First-principles data

Compound & System & Theory & Remark & Result \\
\hline
an extra O atom in amorphous Hf41Si11N48 & mean over cells, without zero-point energy & PBEsol on rescaled r²SCAN geometries & not checked against measurements; an unconverged hop may be higher; the glass itself settled at a saddle, which makes this unsure; a most stable site has a host atom moved to another place, and a lower one may have been missed; for H in metallic glasses such barriers are mostly above the measured ones; a learned potential made the glass & activation energy for diffusion Q$_{d}$ 2.54 eV \\
low quartz (SiO$_{2}$) & Na at an interstitial site next to a substitutional Zr impurity at the Si site (Na$_{i}$–Zr$_{Si}$), charge 0, spin 1/2, about C1 symmetry, nucleus: Na with 6 O at 2.14 to 2.47 Å, part of the defect, 3.16 Å from the atom with the most spin & hybrid DFT (HSE06) & this charge is never the stable one; the isotropic part lacks core polarization & isotropic part of the sodium-23 hyperfine tensor 10.0 MHz; ²³Na axial hyperfine parameter b (with A∥ = a + 2b) 0.56 MHz \\
zinc blende InP & P vacancy next to a substitutional Si impurity at the In site (VP–SiIn), in its lowest form at each charge & DFT (r2SCAN) & - & lowest principal elastic dipole moment at charge 0 (positive sign: defect expands the lattice) -19.9 eV; P$_{2}$ (q = 0), elastic dipole tensor eigenvalue with P$_{1}$ ≤ P$_{2}$ ≤ P$_{3}$ (positive for expansion) -13.1 eV; elastic dipole tensor, max. principal value (q = 0, > 0 for expansion) -1.6 eV \\
borosilicate glass with a 4:15 molar ratio of boron to silicon (model composition Si$_{30}$B$_{8}$O$_{72}$) & reaction Si-O + H2 → Si-H + H-O of one molecule with one Si-O bond, at one 1.63 Å bond picked for a low transition state and for a low product, with the attacked Si bonded to 4 O, and the leaving O to 1 B and 1 Si at an angle of 137° to the bond & r²SCAN on r²SCAN+rVV10 geometries & not checked against measurements; the glass is a bond-switching model & initial-state energy (molecule next to the bond) referenced to the free gas and the bare glass 0.17 eV \\
OH-terminated monoclinic ZrO$_{2}$(001) (7.5 bridging OH nm⁻²) & band of the bend of OH bonded to Mo and two Zr (the lower in wavenumber of 2 such; one mode per cell) at the reacting site after the step O-H* + MoO2Cl2 → O-MoO2Cl* + HCl, 1.1 nm² cell & DFT-PBEsol & not checked against measurements; the product may have lower forms; less sure, as it couples to atoms that were held; rough, from few k-points & infrared intensity per cell, sum of the two in-plane polarizations 390 km/mol \\
4H-SiC (P63mc) with Se on 2.78% of the Si sites (1.3×10²¹ cm⁻³) & periodic array of neutral dopants, site beside 4 C (quasi-cubic), at the undoped r2SCAN lattice, site symmetry 3m, no spin-orbit coupling & LAK on r²SCAN geometries & not checked against measurements; another form is close in energy, and other methods may prefer it; one dopant per cell can't show mixed charge states & number of free carriers per dopant atom in the host bands 0.00 \\
pristine RuAl(110) & ordered monolayer of the thiol C12H23F3S (R-SH → RS* + ½ H2, R = 12,12,12-trifluorododecyl), 3.99 molecules per nm², 1 per cell & optB88-vdW on rev-vdW-DF2 geometries & not checked against measurements; r2SCAN+rVV10's magnetism here may be an artefact; noisy by about 0.05 eV & φ (uncoated substrate) 4.92 eV \\
amorphous In-Zn-O with In:Zn = 2:1 & O atom (bonded to 3 In and 1 Zn at 2.10 to 2.19 Å), defect-free, quenched sample 5 & DFT (r2SCAN) & such values missed their lab check; a learned potential made the glass & C_Q(¹⁷O) 2.14 MHz; quadrupole asymmetry parameter η 0.32 \\
reaction Al(C$_{2}$H$_{5}$)$_{2}$* → Al(C$_{2}$H$_{5}$)* + C$_{2}$H$_{5}$* on Al-terminated D0₂₃-ZrAl$_{3}$(110) & - & harmonic transition-state theory on optB88-vdW//rev-vdW-DF2 & the same calculation in rev-vdW-DF2 missed its lab check on barriers; no saddle, as the path falls straight to the products; a reactant or product has no intact minimum & 300 °C reverse rate constant per site at unit coverages, log10(k/s⁻¹) 11.1 \\
dissociation of adsorbed CH$_{3}$OH into adsorbed CH$_{2}$OH and H on Rh(111) with 1.9 preadsorbed Cp ligands per nm² & 1.57 nm² cell & harmonic transition-state theory on optB88-vdW//rev-vdW-DF2 & the same calculation in rev-vdW-DF2 missed its lab check on clean surfaces' barriers & log₁₀ of the forward rate constant k$_{f}$ (s⁻¹) at 200 °C 5.1; log₁₀ of the forward rate constant k$_{f}$ (s⁻¹) at 300 °C 6.3; log₁₀ of the forward rate constant k$_{f}$ (s⁻¹) at 400 °C 7.1; 300 °C reverse rate constant per site at unit coverages, log10(k/s⁻¹) 7.1 \\
C diffusion along the coincidence interface of Ru(0001) with two sheets of graphene & matched at 13:16 surface cells, rotated by 13.9°, graphene strained by -1% and -1% & RPBE+D4 & the same calculation in r2SCAN missed its lab check; an idealized interface; its electronic state is unsure; its dispersion energy is unsure & barrier to interstitial diffusion of C along [2$\bar{1}$$\bar{1}$0] 1.05 eV; barrier to interstitial diffusion of C along [01$\bar{1}$0] 1.05 eV \\
amorphous In-Ga-Zn oxide (In:Ga:Zn = 10:1:1) & In atom (with a share of the trapped electrons; neighbours O at 2.17, 2.21, 2.34, 2.51 and 2.58 Å; nearest metal In at 3.06 Å; 2.91 Å from the defect) at interstitial H (charge -1; as a hydroxyl; nearest metals In at 2.3 Å, Zn at 2.4 Å, In at 2.5 Å, In at 2.7 Å and In at 2.9 Å) & LAK ΔSCF on r²SCAN geometries & not checked against measurements; a learned potential made the glass; it may ionize in a larger cell; metals trap two of the electrons, and in HSE06 such forms are almost never as stable as charge +1; includes a lasting rearrangement of the glass; without the cell's charged background, about 0.2 eV higher per unit of positive charge & In 3d core-level binding energy shift relative to the In average in the defect-free film -0.62 eV \\
Si0.5Ge0.5(100)-(2×1), with one H on each dimer atom & etch step (*Ge)(*Si)(*SiH)GeH + H2O(g) → (*Ge)(*SiH)GeH(OH) + *SiH (H2O breaking the Ge-Si back bond), at the Ge that starts bonded to H at 1.54, Si at 2.40, Si at 2.46 and Ge at 2.44 Å, whose 2.40 Å bond breaks, 1.22 nm² cell & HSE06-D3(BJ)//r²SCAN+rVV10 & r2SCAN+rVV10 missed its lab check on barriers; one random arrangement of the alloy & activation energy from the adsorbed state 1.91 eV; transition state energy E$_{TS}$ referenced to the free reactants 1.68 eV; reverse activation barrier 0.93 eV; overall forward barrier (maximum energy rise between any two states in reaction order) 1.91 eV \\
bare β-Si$_{3}$N$_{4}$ (0001) surface & C atom (in C4F5; bonded to F and 2 C; one of 2 alike) of reacted octafluorocyclobutane (split into C4F5 (on N and Si) and 3 × F (on Si)), coverage 0.67 per nm² & r²SCAN on r²SCAN+rVV10 geometries & the surface is metastable, as it has a lower form; other products may be lower & atoms-in-molecules (AIM) charge on C in the ground state 0.64 e; initial-state C 1s CLS range over like atoms (max − min) 0.25 eV \\
phosphorus at a Σ7 (321)[$\bar{1}$11] symmetrical tilt grain boundary in face-centered cubic copper & substituting for Cu, 1.05 solute atoms per nm² & LAK + Landauer transport & the same calculation in r2SCAN missed its lab check on pure metals' clean boundaries; may not be converged & segregation-induced change in GB specific resistance 0.086 fΩ m²; specific resistance (resistance × area) 0.248 fΩ m²; ⟨R⟩, average electron reflection probability 22.0 %; Landauer conductance per unit cross-sectional area 0.8899 ×10¹⁵ S/m² \\
clean AlAs(110) & reaction Te (adatom) + As (top layer) → Te (top layer) + As (adatom) (an adatom's exchange into the top layer), 1.36 nm² cell & transition-state theory on rev-vdW-DF2//r²SCAN+rVV10 & not checked against measurements & log10 k (k in s⁻¹) at 400 °C 6.9; log10 k (k in s⁻¹) at 550 °C 7.9; log10 k (k in s⁻¹) at 700 °C 8.7 \\